DFT results

tin-doped cubic BN (space group F-43m), 3.12% B-site substitution, 2.7×10²¹ cm⁻³, periodic array of neutral dopants, at the undoped r2SCAN lattice, no spin-orbit coupling by LAK on r²SCAN geometries (remark: not checked against measurements) => number of conduction electrons per impurity atom 1
Pmc2₁ MgZnO₂ with an Cl-for-O substitution level of 1.56% (6.6×10²⁰ cm⁻³), ordered alloy, periodic array of neutral dopants, site beside 2 Mg and 2 Zn, at the undoped r2SCAN lattice, site symmetry m, no spin-orbit coupling by TASK on r²SCAN geometries (remark: not checked against measurements; another form is close in energy, and other methods may prefer it) => number of conduction electrons per impurity atom 1
bulk GaP (F-43m) in which Sn substitutes for 6.25% of the Ga (N_Sn = 1.5×10²¹ cm⁻³), periodic array of neutral dopants, at the undoped r2SCAN lattice, no spin-orbit coupling by TASK on r²SCAN geometries (remark: not checked against measurements) => number of conduction electrons per impurity atom 1
Zn₂SnO₄ (P₄₁₂₂) with 6.25% of the O sites occupied by Cl (3.1×10²¹ cm⁻³), periodic array of neutral dopants, site beside 3 Zn and 1 Sn, at the undoped r2SCAN lattice, no spin-orbit coupling by r2SCAN (remark: not checked against measurements) => number of conduction electrons per impurity atom 1
O-doped InN (P63mc, 6.25% of N sites substituted, 2.0×10²¹ cm⁻³), periodic array of neutral dopants, at the undoped r2SCAN lattice, no spin-orbit coupling by HSE06 on r²SCAN geometries (remark: not checked against measurements) => number of conduction electrons per impurity atom 1, calculated undoped host band gap 0.668 eV
MgZnO₂ (Pmc21) with F replacing 3.12% of the O atoms, i.e. 1.3×10²¹ F atoms per cm³, ordered alloy, periodic array of neutral dopants, site beside 2 Mg and 2 Zn, at the undoped r2SCAN lattice, site symmetry m, no spin-orbit coupling by r2SCAN (remark: not checked against measurements; another form is close in energy, and other methods may prefer it) => number of conduction electrons per impurity atom 1
MgZnO₂ (Pmc21) with Ce replacing 6.25% of the Mg atoms, i.e. 1.3×10²¹ Ce atoms per cm³, ordered alloy, periodic array of neutral dopants, at the undoped r2SCAN lattice, no spin-orbit coupling by HSE06 on r²SCAN geometries (remark: not checked against measurements; one dopant per cell can't show mixed charge states) => number of conduction electrons per impurity atom 1
bulk BP (F-43m) in which C substitutes for 3.12% of the B (N_C = 1.3×10²¹ cm⁻³), periodic array of neutral dopants, at the undoped r2SCAN lattice, no spin-orbit coupling by LAK on r²SCAN geometries (remark: not checked against measurements) => number of conduction electrons per impurity atom 1
BP (F-43m) with Sn on 3.12% of the B sites (1.3×10²¹ cm⁻³), periodic array of neutral dopants, at the undoped r2SCAN lattice, no spin-orbit coupling by HSE06 on r²SCAN geometries (remark: not checked against measurements) => number of conduction electrons per impurity atom 1, calculated undoped host band gap 1.961 eV
P6_3mc InN with a substitutional C_In concentration of 4.5×10²⁰ cm⁻³ (1.39% of In sites), periodic array of neutral dopants, at the undoped r2SCAN lattice, site symmetry m, no spin-orbit coupling by LAK on r²SCAN geometries (remark: not checked against measurements) => number of conduction electrons per impurity atom 1
AlN (P63mc) with O on 6.25% of the N sites (3.0×10²¹ cm⁻³), periodic array of neutral dopants, at the undoped r2SCAN lattice, no spin-orbit coupling by LAK on r²SCAN geometries (remark: not checked against measurements; one dopant per cell can't show mixed charge states) => number of conduction electrons per impurity atom 1
Pmc2₁ MgZnO₂ with an Al-for-Mg substitution level of 3.12% (6.6×10²⁰ cm⁻³), ordered alloy, periodic array of neutral dopants, at the undoped r2SCAN lattice, no spin-orbit coupling by r2SCAN (remark: not checked against measurements) => number of conduction electrons per impurity atom 1
W-doped InGaZnO₄ (R3m, 6.25% of Ga sites, 7.7×10²⁰ cm⁻³), crystal with Ga and Zn in separate layers, periodic array of neutral dopants, at the undoped r2SCAN lattice, site symmetry 3m, no spin-orbit coupling by TASK on r²SCAN geometries (remark: not checked against measurements; another form is close in energy, and other methods may prefer it; one dopant per cell can't show mixed charge states) => number of conduction electrons per impurity atom 1
wurtzite-structure CdSe (P6₃mc) with an Cl concentration of 1.1×10²¹ cm⁻³, i.e. 6.25% of the Se replaced, periodic array of neutral dopants, at the undoped r2SCAN+rVV10 lattice, no spin-orbit coupling by TASK on r²SCAN geometries (remark: not checked against measurements) => number of conduction electrons per impurity atom 1
heavily Te-doped Si₃Ge (P-4m2) with 0.521% substitution on the Si sublattice (1.9×10²⁰ cm⁻³), ordered alloy, periodic array of neutral dopants, site beside 2 Si and 2 Ge, at the undoped r2SCAN lattice, site symmetry mm2, no spin-orbit coupling by LAK on r²SCAN geometries (remark: not checked against measurements; another form is close in energy, and other methods may prefer it; one dopant per cell can't show mixed charge states) => number of conduction electrons per impurity atom 1
sulfur-doped cubic BN (space group F-43m), 3.12% N-site substitution, 2.7×10²¹ cm⁻³, periodic array of neutral dopants, at the undoped r2SCAN lattice, no spin-orbit coupling by LAK on r²SCAN geometries (remark: not checked against measurements) => number of conduction electrons per impurity atom 1